Computed values

According to harmonic transition-state theory on RPBE//rev-vdW-DF2, the reaction RhCp(CO)2* → RhCp(CO)* + CO* on Rh(211) (remark: a bond is so stretched that an adsorbate may be little more than its pieces; a lower path, on which other bonds change too, may exist; the barrier may be far too high, as the path may not begin at the reactant's lowest pose; it probably has a faster way to split) has a log10 of the forward rate constant in s⁻¹ (200 °C) of 3.2, a log10 of the forward rate constant in s⁻¹ (300 °C) of 4.8 and a log10 of the forward rate constant in s⁻¹ (400 °C) of 6.0. According to LC-ωPBE-D3(BJ)/SMD//B3LYP-D4, the solution-phase reaction H₂O₂ + Si(OH)₃(OHfF₃) → HfF₃(OOH) + Si(OH)₄ (solvent: water) (1 M undissociated species in pure water, implicit solvent only) (remark: checked against only a few measurements) has a Gibbs energy of reaction at 25 °C of 11.9 kJ/mol. At the scalar-relativistic MP2 level, a pair of neutral C and Ar atoms in vacuum (lowest-energy electronic solution found, head-on encounter, energy as ECM) (remark: not checked against measurements) shows a distance of closest approach (at 1000 eV) of 0.3134 Å and a distance of closest approach (at 3000 eV) of 0.1839 Å. According to transition-state theory with Eckart tunneling on PBE0-D3(BJ)//ωB97X-D3(BJ), the oxidative-addition channel of the gas-phase Rh(acac)(CO) + NH₃ reaction leading to RhH(acac)(NH₂)(CO) (acac: acetylacetonate) (remark: the same calculation in ωB97M-V missed its lab check on rates; may be far slower at low pressure; the pair may be trapped as a complex) has a log10 of the rate constant in cm³ molecule⁻¹ s⁻¹ (100 °C, high-pressure limit) of -13.4, a log10 of the rate constant in cm³ molecule⁻¹ s⁻¹ (200 °C, high-pressure limit) of -13.5, a log10 of the rate constant in cm³ molecule⁻¹ s⁻¹ (300 °C, high-pressure limit) of -13.4 and a log10 of the rate constant in cm³ molecule⁻¹ s⁻¹ (400 °C, high-pressure limit) of -13.4. At the rev-vdW-DF2 level, an adlayer of EtCp on Mo(110) (supercell area of 1.75 nm²) (remark: not checked against measurements) shows a mean formation energy per adsorbate (4.0 per nm², against CH4(g) and H2(g)) of 5.54 eV. According to RPBE//r2SCAN+rVV10, the removal of one surface atom as SiCl4(g) on silicon (111) surface, fully hydrogen-terminated with one H per top Si atom, after adsorbing 5.2 HCl per nm² (1.15 nm² supercell) (remark: not checked against measurements; a rebuilt layer, which a real surface needn't reach; an upper bound) has a removal energy (at the easiest site found, with any ligands taken from the surface) of 0.63 eV. At the HSE06 on r2SCAN geometries level, crystalline InAs (F-43m) containing 6.25 P_As impurities per hundred As sites (1.1×10²¹ cm⁻³) (neutral dopants in a periodic supercell, lattice constants fixed at the undoped r2SCAN+rVV10 values, without SOC) (remark: not checked against measurements) shows a band velocity relative to the undoped band's (corrected for the array's band folding, conduction band, at the level that one electron per dopant would reach) of 1, a spectral weight kept by the unfolded band (conduction band, at the level that one electron per dopant would reach) of 100 %, a share of the band on P (conduction band, at the level that one electron per dopant would reach) of 3.3 % and a share of the band on the replaced atom before doping (conduction band, at the level that one electron per dopant would reach) of 3.0 %. According to harmonic transition-state theory on r2SCAN+rVV10//rev-vdW-DF2, the reaction H2O* → OH* + H* on Si-terminated tetragonal MoSi2(112) precovered with 14.5 O per nm² (1.24 nm² cell) (remark: the same calculation in rev-vdW-DF2 missed its lab check on clean surfaces' barriers; the surface itself rearranges; the layer has a lower arrangement that the search missed; the barrier may be too high, as the path starts above the reactants' lowest state; the layer rearranges into a higher form than its reference, and a lower one may exist; may include a further rebuilding of the surface) has a log10 of the forward rate constant in s⁻¹ (200 °C) of -0.2, a log10 of the forward rate constant in s⁻¹ (300 °C) of 2.2 and a log10 of the forward rate constant in s⁻¹ (400 °C) of 3.9. At the r2SCAN+rVV10 level, nickel substituting for cadmium in hexagonal CdS shows a unpaired electrons (charge +1) of 3, a unpaired electrons (charge 0) of 2, a unpaired electrons (charge -1) of 1, a local moment on the Ni atom (charge +1, in its PAW sphere) of 1.55 μB, a local moment on the Ni atom (charge 0, in its PAW sphere) of 1.48 μB and a local moment on the Ni atom (charge -1, in its PAW sphere) of 0.94 μB. According to hybrid DFT (HSE06), N_O accompanied by added H near the interface of an a-SiO₂ layer on a-InGaZnO₄ (model #2) (in the amorphous SiO₂, 1.8 Å away from interface 1) (remark: one site in one model; not checked against measurements) has a passivation reaction energy (negative if exothermic) exchanging atoms with H2 molecules (Fermi level at mid-gap of amorphous InGaZnO4) of -2.63 eV. According to HSE06 on r2SCAN geometries, an O atom (bonded to 1 In and 3 Zn; to 1 In and 4 Zn without the defect; 3.80 Å from the defect) at interstitial H (charge -1; as H on metal; nearest metals Zn at 1.6 Å, Zn at 1.8 Å, In at 2.2 Å, Zn at 2.6 Å and Zn at 3.4 Å) in amorphous In-Zn oxide (In:Zn = 1:3) (remark: such values missed their lab check; a learned potential made the glass; usually not the lowest form at this charge; includes a lasting rearrangement of the glass) has a quadrupole coupling C_Q of ¹⁷O of 3.06 MHz. According to DFT (r2SCAN), P63mc 4H-SiC with 2.78% In occupancy of the C sublattice (1.3×10²¹ cm⁻³) (periodic supercell, dopant charge state q = 0, h site next to 4 Si, undoped r2SCAN cell parameters, site point group 3m, SOC not included) (remark: not checked against measurements; another form is close in energy, and other methods may prefer it) has a calculated mean energy of the second-lowest minority-spin impurity band in the gap (above the valence band edge) of 1.57 eV, a calculated bottom of the second-lowest minority-spin impurity band in the gap (above the valence band edge) of 1.28 eV, a calculated top of the second-lowest minority-spin impurity band in the gap (above the valence band edge) of 2.31 eV, a filling of the second-lowest minority-spin impurity band in the gap of 81 %, a share on In of the second-lowest minority-spin impurity band in the gap of 32 % and a share on In's neighbors of the second-lowest minority-spin impurity band in the gap of 27 %.